Formula, Symmetry, System, Method, Remark, Result
dicobalt boride, I4/mcm, "Co-site vanadium, V doping level: 25%", PBEsol+DMFT, -, maximum dynamically screened moment of a d shell in the paramagnetic state 0.404 μ_B; largest instantaneous d-electron local moment 1.815 μ_B
Ru3Rh2Co5, P3m1, "Ga substituting for Co (site 5 of 5), 20% Ga", PBEsol, -, "cell parameter a 2.647 Å; unit-cell parameter c 20.31 Å; doped-site bond distance d_avg, averaged over the 12 nearest neighbours 2.595 Å; atomic volume change ΔΩ/Ω0 2.385 %"
CdMg2Te5Zn2, I-4m2, "Mg-site Bi, 1 of 6 replaced", r²SCAN, "doubtful: the cells may differ in a second way, such as a distortion that only some of them made, so their differences needn't come from the stated change", "doped-site bond distance d_avg, averaged over the 4 nearest neighbours 3.127 Å"
Nb7Ti(100) surface, I4/mmm, film thickness 4.6 Å, HSEsol, doubtful, density of states N(E) averaged over approximately EF ± 0.2 eV 0.969 states/eV per atom
NbIr7, Fm-3m, "neutral C interstitial, 32-atom cell", r²SCAN, -, density of states N(E) averaged over approximately EF ± 0.4 eV 0.690 states/eV per atom
calcium magnesium tungstate(010) surface, P21/c, film thickness 8.3 Å, HSE06, -, surface formation energy 1.40 J/m^2
Ba3Sn4Zn2, C2/m, -, PET-OMAD-S (machine-learned potential), -, cell volume per atom 31.5 Å3/atom
Bi4Sb2S2Te7, P1, "sheet, 1 layer", HSE06+D3(BJ), doubtful: it includes the strain energy of another functional's geometry, enthalpy of formation -0.08 eV atom⁻¹
Ba2YbReO6, Fm-3m, "neutral O vacancy, 40-atom cell", r²SCAN, doubtful, density of states N(E) averaged over approximately EF ± 0.4 eV 0.933 states/eV per atom
zircon-type lutetium vanadate, -, "vanadium-site Ni, 1 of 6 replaced", HSE06, -, calculated ε(lowest unoccupied) − ε(highest occupied) 0.000 eV; total spin moment ms of the cell 3 μ_B; largest atomic spin magnetic moment 1.700 μ_B
Ag2RaSe4Sn(001) surface, I222, film thickness 8.5 Å, PET-MAD-S 1.6 (machine-learned potential), -, surface formation energy 0.30 J/m^2
TiNiAl2, P3m1, "(11-20) surface, 7.0 Å film", vdW-DF-cx, -, density of states N(E) averaged over approximately EF ± 0.2 eV 0.801 states/eV per atom